Hg2 In3 S12 Sc1 Sn2 [Imm2] by r²SCAN+rVV10 => total magnetic moment per atom 0.00 μ_B/atom
Ge3 P2 Se3 [R3m] by r²SCAN+D4 => total magnetic moment per atom 0.00 μ_B/atom